First-principles data

We ran CCSD(T)//PBE0-D3(BJ) on the gas-phase reaction AlH2Ph → AlH + C6H6 (remark: not checked against measurements) and found that its reaction enthalpy at 298 K is 119.7 kJ/mol.
We ran PBE0-D3(BJ) on the gas-phase reaction WOCl3 → WOCl2 + Cl (remark: a ground state's spin is unsure) and found that its reaction enthalpy at 298 K is 363.1 kJ/mol and its reaction entropy at 298 K and 1 bar is 128 J/(mol K).
When the gas-phase reaction BH2OH → BHOH + H is calculated with CCSD(T)//PBE0-D3(BJ) (remark: not checked against measurements), the reaction enthalpy at 298 K is 434.9 kJ/mol.
We ran r2SCAN-D4//PBE0-D3(BJ) on the gas-phase reaction TiBr4 + H2S → TiBr3(SH) + HBr (remark: not checked against measurements) and found that its reaction enthalpy at 298 K is 55.3 kJ/mol.
When the gas-phase reaction W(OiPr)6 + NH3 → W(NH2)(OiPr)5 + iPrOH is calculated with PBE0-D3(BJ) (remark: not checked against measurements), the reaction enthalpy at 298 K is 58.5 kJ/mol and the reaction entropy at 298 K and 1 bar is 61 J/(mol K).
We ran CCSD(T)//ωB97X-D3(BJ) on the gas-phase insertion TiF4 + SiF2 → Ti(SiF3)F3 (remark: the same calculation in ωB97M-V missed its lab check on transition metals' reaction enthalpies) and found that its reaction enthalpy at 298 K is -81.0 kJ/mol.
When the gas-phase reaction Al(dmap)(CH3)2 → Al(CH3N(CH3)CHCH(CH3)O)(CH3) + CH4 (dmap: 1-dimethylamino-2-propoxide) is calculated with optB88-vdW//PBE0-D3(BJ) (remark: not checked against measurements), the reaction enthalpy at 298 K is 151.9 kJ/mol.
When the gas-phase reaction In(Me-amd) + H2O → In(OH) + HMe-amd (Me-amd: N,N'-dimethylacetamidinato) is calculated with PBE0-D3(BJ) (remark: not checked against measurements), the reaction enthalpy at 298 K is 18.5 kJ/mol and the reaction entropy at 298 K and 1 bar is 14 J/(mol K).
We ran r2SCAN-D4//PBE0-D3(BJ) on the gas-phase reaction Mo(CH2CHCH2)Cp(CO)2 → Mo(CH2CHCH2)(CO)2 + Cp (remark: not checked against measurements; a ground state's spin is unsure) and found that its reaction enthalpy at 298 K is 451.2 kJ/mol.
When the gas-phase reaction cyclo[CH(SiI3)CHCHCHCH] → cyclo[CHCHCHCHCHI] + SiI2 is calculated with CCSD(T)//PBE0-D3(BJ) (remark: not checked against measurements), the reaction enthalpy at 298 K is 275.6 kJ/mol.
When the gas-phase reaction Mo(NEt2)4 → MoH(NEt2)3 + EtN=CHMe is calculated with ωB97M(2)//PBE0-D3(BJ) (remark: not checked against measurements; a ground state's spin is unsure), the reaction enthalpy at 298 K is 170.0 kJ/mol.
When the gas-phase silylation reaction SnCl4 + SiH2Cl2 → Sn(SiHCl2)Cl3 + HCl is calculated with PBE0-D3(BJ)//ωB97X-D3(BJ) (remark: not checked against measurements), the reaction enthalpy at 298 K is 37.3 kJ/mol.
We ran r2SCAN-D4//PBE0-D3(BJ) on the gas-phase reaction Al(tBu)3 + H2O → Al(tBu)2(OH) + isobutane (remark: not checked against measurements) and found that its reaction enthalpy at 298 K is -178.8 kJ/mol.
We ran optB88-vdW//PBE0-D3(BJ) on the gas-phase reaction cyclo[C(CHCH3)CHCHCHCH] → cyclo[C(CHCH2)CHCHCHCH] + H and found that its reaction enthalpy at 298 K is 324.6 kJ/mol.
We ran PW6B95-D3(BJ)//ωB97X-D3(BJ) on the gas-phase silylation reaction SiH(CH3)3 + Si2H6 → CH3Si(CH3)2SiH3 + SiH4 (remark: not checked against measurements) and found that its reaction enthalpy at 298 K is 3.1 kJ/mol.
We ran PBE0-D3(BJ)//ωB97X-D3(BJ) on the gas-phase reaction HfI4 + Si(NH2)(OSiH3)3 → Hf(NH2)I3 + SiI(OSiH3)3 (second reactant: a molecular model of an amino group on oxide; surface modeled: silicon oxynitride) (remark: not checked against measurements; the pair has a much lower bound form, so the molecule may stay on the site instead) and found that its reaction enthalpy at 298 K is 49.6 kJ/mol.
When the gas-phase reaction CH3CH(CH3)CHC(CH3)CH3 → CH3C(CH3)CC(CH3)CH3 + H2 is calculated with rev-vdW-DF2//PBE0-D3(BJ) (remark: not checked against measurements), the reaction enthalpy at 298 K is 136.9 kJ/mol.
We ran ωB97M(2)//PBE0-D3(BJ) on the gas-phase reaction Si(CH3)3(N(C(CH3)(NCH3))(CH3)) → Si(CH3)(N(C(CH3)(NCH3))(CH3)) + C2H6 (remark: not checked against measurements) and found that its reaction enthalpy at 298 K is 161.3 kJ/mol.
We ran r2SCAN-D4//PBE0-D3(BJ) on the gas-phase reaction IrH(PF3)4 → Ir(PF3)4 + H (remark: not checked against measurements) and found that its reaction enthalpy at 298 K is 337.4 kJ/mol.
When the gas-phase reaction Hf(NEt2)4 + H2O → Hf(NEt2)3(OH) + HNEt2 is calculated with r2SCAN-D4//PBE0-D3(BJ) (remark: not checked against measurements), the reaction enthalpy at 298 K is -70.8 kJ/mol.
We ran r2SCAN-D4//ωB97X-D3(BJ) on the homogeneous gas reaction MoO2I2 + CH3 → MoO2I + CH3I (abstraction route) (remark: the same calculation in ωB97M-V missed its lab check on transition metals' reaction enthalpies) and found that its reaction enthalpy at 298 K is 75.4 kJ/mol.
We ran PBE0-D3(BJ)//ωB97X-D3(BJ) on the gas-phase silylation reaction MoCl5 + SiH2Cl2 → Mo(SiHCl2)Cl4 + HCl (remark: not checked against measurements) and found that its reaction enthalpy at 298 K is 26.1 kJ/mol.
We ran r2SCAN-D4//PBE0-D3(BJ) on the gas-phase reaction NbH5 + H2O → NbH4(OH) + H2 (remark: not checked against measurements) and found that its reaction enthalpy at 298 K is -199.0 kJ/mol.
We ran ωB97M-V//PBE0-D3(BJ) on the gas-phase reaction BiH2Me → BiH + CH4 (remark: not checked against measurements; spin-orbit coupling is treated only roughly) and found that its reaction enthalpy at 298 K is -30.4 kJ/mol, its Gibbs energy of reaction at 298 K and 1 bar is -62 kJ/mol, its Gibbs energy of reaction at 500 K and 1 bar is -84 kJ/mol and its Gibbs energy of reaction at 700 K and 1 bar is -104 kJ/mol.
We ran ωB97M-V//PBE0-D3(BJ) on the gas-phase reaction InEt3 + H2S → InEt2(SH) + C2H6 (remark: not checked against measurements) and found that its reaction enthalpy at 298 K is -136.1 kJ/mol, its Gibbs energy of reaction at 298 K and 1 bar is -133 kJ/mol, its Gibbs energy of reaction at 500 K and 1 bar is -132 kJ/mol and its Gibbs energy of reaction at 700 K and 1 bar is -131 kJ/mol.
We ran PBE0-D3(BJ) on the gas-phase reaction Pd(acac)2 + H2 → PdH(acac) + Hacac (acac: acetylacetonato) (remark: not checked against measurements) and found that its reaction enthalpy at 298 K is 137.4 kJ/mol and its reaction entropy at 298 K and 1 bar is 101 J/(mol K).
When the gas-phase reaction TiCp2(OiPr)2 → TiCp2(OH)(OiPr) + propene is calculated with ωB97M(2)//PBE0-D3(BJ) (remark: not checked against measurements), the reaction enthalpy at 298 K is 70.9 kJ/mol.
When the gas-phase reaction AlH(CH3)Cl → AlH(CH3) + Cl is calculated with ωB97M-V//PBE0-D3(BJ) (remark: not checked against measurements), the reaction enthalpy at 298 K is 516.7 kJ/mol.
We ran PBE0-D3(BJ) on the gas-phase reaction GeMe3(StBu) → GeMe3(SH) + Me2C=CH2 (remark: not checked against measurements) and found that its reaction enthalpy at 298 K is 74.0 kJ/mol and its reaction entropy at 298 K and 1 bar is 191 J/(mol K).
We ran ωB97M-V//PBE0-D3(BJ) in PySCF on the gas-phase reaction AsH2(SMe) → AsH + MeSH (remark: not checked against measurements) and found that its reaction enthalpy at 298 K is 174.1 kJ/mol.
We ran optB88-vdW//PBE0-D3(BJ) on the gas-phase reaction O3 → O2 + O (remark: not checked against measurements) and found that its reaction enthalpy at 298 K is 153.5 kJ/mol.
When the gas-phase reaction MoOBr4 → MoBr4 + O is calculated with PBE0-D3(BJ) (remark: not checked against measurements), the reaction enthalpy at 298 K is 427.1 kJ/mol and the reaction entropy at 298 K and 1 bar is 144 J/(mol K).